First-principles data

r2SCAN run on Sr2IrInO6 [C2/m, No. 12], (001) in-plane biaxial strain of -0.75% finished: longest In bond length in the first coordination shell = 2.138 Å, (001) out-of-plane strain = 0.779 %
PBEsol run on In5BP6 [C2/m, No. 12], at 20 GPa finished: longest In bond length in the first coordination shell = 2.652 Å, volume strain εV = -16.85 %
r2SCAN run on BaIrIn2 [Cmcm], -1% biaxial strain in the (001) plane finished: longest In bond length in the first coordination shell = 3.173 Å
r2SCAN run on ordered Al0.5In0.5Bi2Se4 [P2/m, No. 10], +2% [100] uniaxial strain finished: longest In bond length in the first coordination shell = 2.829 Å, mean transverse strain ε_trans = -0.765 %
r2SCAN run on IrIn2 [Fddd], -3% biaxial strain in the (001) plane finished: longest In bond length in the first coordination shell = 3.128 Å, (001) out-of-plane strain = 2.497 %
r2SCAN run on CuAu5In2 [Pmm2, No. 25] finished: longest In bond length in the first coordination shell = 3.028 Å
HSE06 run on Cs2InSb [P2_1/m, No. 11], +1% [010] uniaxial strain finished: longest In bond length in the first coordination shell = 2.942 Å, mean transverse strain ε_trans = -0.235 %
r2SCAN run on Ir2InB [Cmcm, No. 63], +1% [010] uniaxial strain finished: longest In bond length in the first coordination shell = 2.961 Å, mean transverse strain ε_trans = -0.282 %
r2SCAN run on In6S7 (hexaindium heptasulfide) [P2_1/m, No. 11], (001) in-plane biaxial strain of +1.5% finished: longest In bond length in the first coordination shell = 3.132 Å, (001) out-of-plane strain = -1.549 %
r2SCAN run on Ni2In [Pnma], +1.5% uniaxial strain along [001] finished: longest In bond length in the first coordination shell = 3.010 Å, mean transverse strain ε_trans = -0.509 %
r2SCAN run on IrIn2BiO8 [Cmmm, No. 65], (001) in-plane biaxial strain of -0.8% finished: longest In bond length in the first coordination shell = 2.170 Å, (001) out-of-plane strain = 0.537 %
r2SCAN run on Bi2YInO6 [Pc, No. 7], (001) in-plane biaxial strain of +1.2% finished: longest In bond length in the first coordination shell = 2.243 Å, (001) out-of-plane strain = -1.424 %
r2SCAN run on ZnInGeAs3 [Cm], -1.5% biaxial strain in the (001) plane finished: longest In bond length in the first coordination shell = 2.656 Å, (001) out-of-plane strain = 1.184 %
r2SCAN run on K4InBrCl4 [Cm], -1.2% biaxial strain in the (001) plane finished: longest In bond length in the first coordination shell = 3.265 Å, (001) out-of-plane strain = 0.944 %
HSE06 run on InS (indium(II) sulfide) [Pnnm, No. 58] finished: longest In bond length in the first coordination shell = 2.803 Å
r2SCAN run on ordered RhAl1.5In1.5 [Pmc2_1, No. 26], at 4 GPa finished: longest In bond length in the first coordination shell = 3.386 Å, volume strain εV = -3.514 %
PBEsol run on NaInAs [C2/m, No. 12], (001) in-plane biaxial strain of +0.5% finished: longest In bond length in the first coordination shell = 2.871 Å, (001) out-of-plane strain = -0.705 %
r2SCAN run on Au3InSb2 [Cmcm, No. 63], -1% [100] uniaxial strain finished: longest In bond length in the first coordination shell = 2.886 Å, mean transverse strain ε_trans = 0.385 %
HSE06 run on ordered In0.5Ga0.5P0.5As0.5 [Pmm2, No. 25], (001) in-plane biaxial strain of +0.8% finished: longest In bond length in the first coordination shell = 2.611 Å, (001) out-of-plane strain = -0.733 %
r2SCAN run on Ag3Au3In2 [C2, No. 5], (001) in-plane biaxial strain of +3% finished: longest In bond length in the first coordination shell = 3.087 Å, (001) out-of-plane strain = -3.855 %
r2SCAN+rVV10 run on In2ZrSe3 [P2_1/m, No. 11], (010) in-plane biaxial strain of +1.2% finished: longest In bond length in the first coordination shell = 3.617 Å, (010) out-of-plane strain = -0.328 %
r2SCAN run on InNbO4 [P2/c], -0.8% uniaxial strain along [100] finished: longest In bond length in the first coordination shell = 2.243 Å, mean transverse strain ε_trans = 0.322 %
r2SCAN run on ordered InP0.6Sb0.4 [Imm2, No. 44], (001) in-plane biaxial strain of +4.5% finished: longest In bond length in the first coordination shell = 2.891 Å, (001) out-of-plane strain = -5.122 %
r2SCAN run on LaIn2BiSe4 [P2/m, No. 10], (010) in-plane biaxial strain of -2.4% finished: longest In bond length in the first coordination shell = 3.239 Å, (010) out-of-plane strain = 1.749 %